Task: estimate the GGA-PBEsol result for C54 TiGe2 in Fddd (under biaxial strain of +2% in the (100) plane) (remark: without LO-TO splitting).
Answer: highest zone-center phonon 287 cm-1